First-principles data

We ran r²SCAN on an O atom (bonded to 1 In, 1 Ga and 1 Zn; 2.87 Å from the defect) at an O vacancy (charge 0; the missing O was bonded to 3 Ga; nearest metals Ga at 1.6 Å, Ga at 1.6 Å, Ga at 2.4 Å, Ga at 3.2 Å and Zn at 3.4 Å) in amorphous multicomponent oxide with In, Ga and Zn cations in a mole ratio of 1:2:1 (remark: such values missed their lab check; a learned potential made the glass) and found that its ¹⁷O quadrupolar coupling constant C_Q is 4.70 MHz and its EFG asymmetry parameter η is 0.69.

When glide on (111) with slip vector 1/6[11-2] in InP (space group F-43m) (in the glide set, under 2% tensile biaxial strain in the plane) is calculated with r²SCAN, the magnitude of the slip displacement vector is 2.460 Å.

We ran r2SCAN with half a core hole on an O atom (neighbours Ga at 1.88 Å (which has 4 O), Ga at 1.91 Å (4 O), Ga at 1.96 Å (5 O)) in amorphous In-Ga-Zn oxide (In:Ga:Zn = 1:3:2) (defect-free, quenched sample 4, 1 eV broadening, energy scale calibrated to ZnO's measured peak) (remark: such values missed their lab check; a learned potential made the glass) and found that its O K-edge onset energy (σ = 0.25 Mb) is 532.78 eV, its spectral centroid Ec of the oxygen K-edge absorption in the range 528 to 548 eV is 539.31 eV, its energy of the 1st of 2 peaks in the oxygen K-edge X-ray absorption spectrum is 538.8 eV and its O K-edge NEXAFS peak energy (2nd peak out of 2) is 544.1 eV.

We ran ωB97M-V//ωB97X-D3(BJ) on gaseous IrCl4⁻ (anion of: iridium tetrachloride) and found that its 2S+1 (ground state) is 3.

We ran ωB97M-V//PBE0-D3(BJ) on the gas-phase reaction Ti(NMe2)(OMe)3 → TiH(OMe)3 + MeN=CH2 (remark: not checked against measurements) and found that its enthalpy of reaction at 298 K is 178.1 kJ mol⁻¹, its ΔG_rxn at 298 K and 1 bar is 130 kJ mol⁻¹, its ΔG_rxn at 500 K and 1 bar is 95 kJ mol⁻¹ and its ΔG_rxn at 700 K and 1 bar is 60 kJ mol⁻¹.

We ran r2SCAN + SOC on LaMgAg (space group P-62m) (r2SCAN structure) and found that its vF (Fermi-surface average) is 3.39 ×10⁵ m/s.

We ran rev-vdW-DF2 on Cu substituting for one Co atom at a depth of 1.9 Å in Co/Si-terminated CoSi2(110) (remark: this method missed its lab check on pure metals) and found that its substitution energy ΔE_sub (Cu source: solid Cu, Co sink: bulk ferromagnetic Co) is 1.32 eV and its energy of the impurity at this site relative to the same kind of site 3.8 Å deep (negative means more stable here) is -0.10 eV.

We ran harmonic transition-state theory on r2SCAN+rVV10//rev-vdW-DF2 on cleavage of hydrogen from surface-bound CH2CC, with CHCC and H both staying adsorbed, on TaSi2(10-12) terminated by silicon (remark: the same calculation in rev-vdW-DF2 missed its lab check on barriers; the surface itself rearranges) and found that its log10 of the reverse rate coefficient in s⁻¹ per surface site at 300 °C, for unit coverages of the reacting species is 3.6.

We ran ωB97X-D3(BJ) on gaseous IrH2 (name: iridium dihydride) and found that its centre-to-ligand Ir–H distance is 1.543 Å and its H–Ir–H valence angle is 90 °.

When a neutral Mg atom on Ga's site in GaN(0001) with adsorbed H (H on three top atoms in four, 1.05 nm² cell) is calculated with r2SCAN+rVV10 (remark: the polar slab has an unscreened field), the Bader charge of the Mg atom (in the top atomic layer (a threefold site)) is 1.69 e, the Bader charge of the Mg atom (in the third atomic layer) is 1.69 e and the Bader charge of the Mg atom (in the fifth atomic layer) is 1.70 e.

When SiCl2I2 adsorbed on the Ni/Si termination of NiSi(111) is calculated with rev-vdW-DF2 (remark: this method missed its lab check on binding energies), the ΔG of adsorption at 200 °C and a pressure of 10 Pa, harmonic adsorbate model is 0.66 eV, the ΔG of adsorption at 300 °C and a pressure of 10 Pa, harmonic adsorbate model is 0.93 eV and the ΔG of adsorption at 400 °C and a pressure of 10 Pa, harmonic adsorbate model is 1.19 eV.

We ran r2SCAN+rVV10 on the reaction BuSH → SBu* + H* (by S-H scission; BuSH = butanethiol) on bare Pt(111) surface (1.07 nm² cell) (remark: its electronic state is in doubt) and found that its dTS(S–H) of the bond cleaved in the reaction is 1.91 Å, its lower bound on ν_imag of the transition state is 210 1/cm and its ZPE correction to ETS (reference: separated reactants) is -0.12 eV.

When Co-doped tetragonal (P42/nmc) ZrO2 with Co on 6.25% of cation sites and compensating vacancies on 3.12% of O sites (stress-free, one quasi-random Zr30Co2O62 cell) is calculated with HSE06 on r2SCAN+rVV10 geometries (remark: the same calculation in r2SCAN+rVV10 missed its lab check), the energy relative to the polar orthorhombic Pca2_1 phase is -10.3 meV per formula unit.

When a peroxy linkage formed by self-trapped holes (charge state +2) in an amorphous oxide of In and Zn in the atomic ratio 1:2 (on atoms within a few Å of an O site at the top of the valence band, originally bonded to Zn at 1.92 Å, Zn at 1.94 Å, In at 2.09 Å, Zn at 2.10 Å, Fermi level at the conduction band minimum, against the perfect film) is calculated with r²SCAN (remark: a learned potential made the glass; not checked against measurements, and a related check on crystals missed; one site in one model; the holes would rather be in the valence band), the formation energy in charge state +2 is 2.61 eV.

When interstitial O in amorphous In-Ga-Zn-O with an In:Ga:Zn atomic ratio of 1:3:6 (charge -2, as an oxide ion, with O bonded to Ga at 1.88 Å, Zn at 1.96 Å, Zn at 2.11 Å, Zn at 2.15 Å) is calculated with r²SCAN (remark: a learned potential made the glass), the harmonic wavenumber of the highest localised defect vibration (host immobilised) is 569 1/cm and the Bader charge of that O is -1.31 e.

When a Sn atom (in ClSn; bonded to Cl, and to Ni of the surface) of reacted SnCl4 (split into Cl3Sn (on Al and Ni) and Cl (on Al and Ni)) on clean (110) surface of NiAl (coverage 1.08 per nm²) is calculated with r2SCAN on r2SCAN+rVV10 geometries (remark: other products may be lower), the net Bader charge of the tin atom in the ground state is 0.91 e, the Sn Bader charge (core-hole state, incl. hole charge) is 0.81 e and the Bader electrons gained by the adsorbate upon core-hole creation (overestimates the charge transfer) is 1.01.

We ran HSE06 on r2SCAN+rVV10 geometries on halite-type Ga0.75Sc0.25N with gadolinium replacing 16.7% of the host cations (stress-free, one quasi-random Ga28Sc12Gd8N48 cell) (remark: the same calculation in r2SCAN+rVV10 missed its lab check) and found that its energy referenced to the wurtzite polymorph is 360.1 meV per formula unit.

When cleavage of hydrogen from surface-bound SiH2F2, with SiHF2 and H both staying adsorbed, on tetragonal MoSi2(112) terminated by silicon is calculated with RPBE//rev-vdW-DF2 (remark: the barrier may be too low, as DFT didn't follow the whole path), the barrier height from the adsorbed reactant to the transition state is 0.55 eV and the ETS − E(gas-phase reactant) is 0.64 eV.

We ran transition-state theory on HSE06-D3(BJ)//r2SCAN+rVV10 on (2,4-dimethylpentadienyl)(ethylcyclopentadienyl)ruthenium adsorbed on amorphous Al2O3 surface bearing 7.2 OH groups per nm² (1.11 nm² cell, gas at 10 Pa) (remark: not checked against measurements; one patch of a glass that a learned potential made; the slab has a lower form) and found that its log10 of the equilibrium fractional coverage of the molecular (non-dissociated) precursor state at 250 °C, ignoring its reactions is -2.1.

When H⁺ release on reaction of aqueous [VO2Cl2]⁻ with H2O to form [VO2Cl2(OH)]²⁻ is calculated with DLPNO-CCSD(T)/CBS//B3LYP-D4 plus ωB97M-V/SMD solvation with no outer waters and a literature proton hydration energy (remark: the same calculation in ωB97M-V/SMD missed its lab check; the method's mean absolute error on like measurements is 4.4 log units; a large T1 diagnostic), the pKa (25 °C) is 14.1.

We ran rev-vdW-DF2 on a cyclo[C(CH3)(SiH3)CHCHCHCH] adsorbate on PtSi(011) with Si termination (axes b < a < c) and found that its d_min(C–Si), adsorbate C to surface Si is 1.94 Å, its longest C-C bond length in the adsorbate is 1.57 Å, its C-Si bond length of the adsorbed species is 1.92 Å and its Si-H bond length of the adsorbed species is 1.49 Å.

We ran rev-vdW-DF2 on the reaction 2 RhAl(s) + [RhCl3]2(g) → 4 Rh(s) + [AlCl3]2(g) (remark: this method missed its lab check, putting depositions too far uphill) and found that its electronic contribution to the reaction energy is -6.39 eV, its free energy of reaction, ΔGr, at 200 °C and a partial pressure of 1 bar for each gas is -6.21 eV, its free energy of reaction, ΔGr, at 300 °C and a partial pressure of 1 bar for each gas is -6.18 eV and its free energy of reaction, ΔGr, at 400 °C and a partial pressure of 1 bar for each gas is -6.15 eV.

When the gas-phase ion-pair formation e⁻ + BCl2(NCO) → BCl2⁺ + NCO⁻ + e⁻ is calculated with r2SCAN-D4//ωB97X-D3(BJ) (remark: not checked against measurements), the reaction threshold energy from thermochemistry at 0 K is 9.58 eV.

We ran r2SCAN with HSE06 band edges + a polaron self-interaction correction on a F_O center in ceria (CeO2) (space group Fm-3m) (remark: this method missed its lab check on levels) and found that its ZPL energy for hole capture by the 0 charge state is 3.17 eV, its dFC (hole capture, initial charge state 0) is 0.50 eV, its ⟨ħω⟩ (h⁺ capture, initial q = 0) is 63 meV, its lower-bound Huang-Rhys factor for capture of a hole by the defect with charge 0 is 7.9, its classical barrier for nonradiative hole capture in charge state 0 is 3.56 eV and its PL band width W(300 K) for hole capture by the 0 state is 0.46 eV.

When MgO in the B1 (NaCl) phase ((001) film clamped to the lattice of NbN, space group I4/mmm, pseudocubic axes a ≤ b) is calculated with PBEsol on r2SCAN+rVV10 geometries (remark: not checked against measurements), the average Born effective charge of Mg along the a axis is 2.01 e, the ⟨Z*bb⟩ of Mg is 2.01 e, the avg. Mg Born effective charge (BEC, cc component) is 1.94 e, the average Born effective charge of O along the a axis is -2.01 e, the ⟨Z*bb⟩ of O is -2.01 e and the avg. O Born effective charge (BEC, cc component) is -1.94 e.

When the gas-phase ion-pair formation e⁻ + AlMe(hfac) → AlMe⁺ + hfac⁻ + e⁻ (hfac: hexafluoroacetylacetonato) is calculated with r2SCAN-D4//ωB97X-D3(BJ) (remark: not checked against measurements), the reaction threshold energy from thermochemistry at 0 K is 9.03 eV.

We ran binary-encounter-Bethe (BEB) theory on Hartree-Fock orbitals with an ωB97M-V threshold on gaseous P(SH)2 (name: bis(sulfanyl)phosphorus) (remark: not checked against measurements) and found that its maximum total electron-impact ionization cross section is 11.6 Å² and its electron energy at which the ionization cross section peaks is 60 eV.

When Ru(10-11) with adsorbed CH3C(CH3)C(CH3)CH3 is calculated with optB88-vdW//rev-vdW-DF2 (remark: the same calculation in rev-vdW-DF2 missed its lab check on binding energies), the ΔG of adsorption at 200 °C and a pressure of 10 Pa, harmonic adsorbate model is -0.09 eV, the ΔG of adsorption at 300 °C and a pressure of 10 Pa, harmonic adsorbate model is 0.20 eV and the ΔG of adsorption at 400 °C and a pressure of 10 Pa, harmonic adsorbate model is 0.49 eV.

When the reaction Hf(NMe2)4 → C8H23HfN4* + H* (by C-H scission; Hf(NMe2)4 = tetrakis(dimethylamido)hafnium) at a full inhibitor layer of acetylacetone (enol) (bound by Hacac → C5H7O2* + ½ H2; 2.7 per nm²), less one molecule per cell, on bare W(110) surface (1.48 nm² cell) is calculated with rev-vdW-DF2//r2SCAN+rVV10 (remark: not checked against measurements), the saddle-point energy relative to the isolated reactants is -0.33 eV, the activation barrier relative to the adsorbed state is 0.40 eV, the inhibitor-induced shift in transition-state energy (inhibited minus uninhibited surface, each at its best site) is 2.71 eV and the adsorbed-product state energy with respect to the isolated reactants is -1.13 eV.

We ran PBEsol ΔSCF on HSE06 geometries on an Al atom (bonded to 3 N at 1.92 to 1.93 Å; 0.0 Å from the defect's centre; 0.7 Å into the Al0.25Ga0.75N from the interface at the metal face (0001) of Al0.25Ga0.75N) at an Al dangling bond (backed by three N) (charge 0; spin moment 1 μB; 0.7 Å into the Al0.25Ga0.75N from the interface at the metal face (0001) of Al0.25Ga0.75N) in a stack of Al0.25Ga0.75N with Si3N4 films on its polar faces (remark: atoms' shifts narrowly missed their lab check; one small model of the interface; the mean of any spin-split line; the frozen core made Al's shifts 12% off in test molecules) and found that its Al 2p chemical shift relative to the same atom in the absence of the defect is 0.21 eV.

We ran transition-state theory on HSE06-D3(BJ)//r2SCAN+rVV10 on the reaction Ru(chd)(CO)3 → Ru(chd)(CO)2* + CO (Ru(chd)(CO)3 = tricarbonyl(1,3-cyclohexadiene)ruthenium) at a full inhibitor layer of trimethoxy(propyl)silane (bound by Si(nPr)(OMe)3 + H* → SiC5H13O2* + CH4O; 2.8 per nm²) on amorphous SiO2 surface bearing 4.1 OH groups per nm² (1.45 nm² cell, gas at 10 Pa) (remark: not checked against measurements; from a constrained structure, not a true saddle; one patch of a glass that a learned potential made; the final products' energy is unknown; the slab has a lower form; with estimated vibrations) and found that its lg(r_net / s⁻¹) per site, competing pathways excluded, T = 150 °C is -46.5, its lg(r_net / s⁻¹) per site, competing pathways excluded, T = 250 °C is -37.7 and its lg(r_net / s⁻¹) per site, competing pathways excluded, T = 350 °C is -31.7.

We ran PBE0-D3(BJ)/SMD//B3LYP-D4 on Si–O bond cleavage in Si(OSiH3)2(OH)-OSiH3 (SiO2 cluster model) by HF with HCl in aqueous solution (3 further explicit waters, etchant at 1 mol/L, its parts already together, associative path) (remark: this method missed its lab check) and found that its ΔG(separated reactants → reactant complex) at 25 °C is 20.5 kJ mol⁻¹, its ΔG‡(TS1) relative to separated reactants (Si–F formation + 3 H transfers, 25 °C) is 72.5 kJ mol⁻¹, its free energy of intermediate 1 (adduct) at 25 °C with respect to the separated reactants is 40.8 kJ mol⁻¹, its Gibbs free energy of the second intermediate (adduct) relative to the separated reactants at 25 °C is 50.4 kJ mol⁻¹, its Gibbs energy of the third reaction intermediate (adduct) minus the summed Gibbs energies of the individual reactants at 25 °C is 47.7 kJ mol⁻¹ and its TS4 Gibbs energy ΔG referenced to the separate reactants at 25 °C (Si–O bond rupture) is 49.0 kJ mol⁻¹.